First-principles data

V3Cr2 (space group I4/mmm), W substituting for Cr, 1 in 10 / MS1 / mean density of states in a window of roughly ±0.4 eV centred on E_F: 1.184 states/eV per atom
monoclinic ZrTi2PdSi4 (space group Pm), Ge-on-Si substitution (next to 2 Pd, 2 Si and 4 Ti), 25% Ge / LAK / mean density of states in a window of roughly ±0.4 eV centred on E_F: 0.447 states/eV per atom
PdCr2Te4 (space group I41/amd), Pb substituting for Cr, 1 in 8 / DFT-PBEsol / mean density of states in a window of roughly ±0.4 eV centred on E_F: 0.510 states/eV per atom / spin polarization near E_F: 18.20 % / total magnetization of the cell: 17.03 Bohr magnetons / maximum spin magnetic moment on a single atom: 2.838 Bohr magnetons
trigonal Hf3Se4Te2 (space group P3m1), neutral vacancy on the Se sublattice (site 3 of 4), 36-atom cell / TM / mean density of states in a window of roughly ±0.4 eV centred on E_F: 0.310 states/eV per atom
LaZn2In (space group Pmma) / DFT-HSE06 / mean density of states in a window of roughly ±0.4 eV centred on E_F: 0.348 states/eV per atom
hexagonal PtZn2Al (space group P6_3/mmc), neutral antisite Al on the Zn sublattice, 32-atom cell / DFT-PBEsol / mean density of states in a window of roughly ±0.4 eV centred on E_F: 0.208 states/eV per atom
tetragonal Zr3PdZn2 (space group P4/mmm), neutral antisite Zr on the Zn sublattice, 24-atom cell / DFT-HSE06 / mean density of states in a window of roughly ±0.4 eV centred on E_F: 0.642 states/eV per atom
trigonal LaNi3GaB (space group P-31m) / DFT-r2SCAN / mean density of states in a window of roughly ±0.4 eV centred on E_F: 0.609 states/eV per atom
trigonal Zr3SSe3Te2 (space group P3m1), Sb-on-Te substitution (site 1 of 2), 1 in 8 / r²SCAN+SOC / mean density of states in a window of roughly ±0.4 eV centred on E_F: 0.222 states/eV per atom
rhombohedral LaPdCuZn (space group R3m) / DFT-r2SCAN / mean density of states in a window of roughly ±0.4 eV centred on E_F: 0.571 states/eV per atom
rhombohedral Al3B4N6As (space group R3m) / HISS / mean density of states in a window of roughly ±0.4 eV centred on E_F: 0.040 states/eV per atom
tetragonal TiVO4 (space group I-4m2) / AM05 / mean density of states in a window of roughly ±0.4 eV centred on E_F: 0.464 states/eV per atom / spin polarization near E_F: 84.61 % / maximum spin magnetic moment on a single atom: 0.899 Bohr magnetons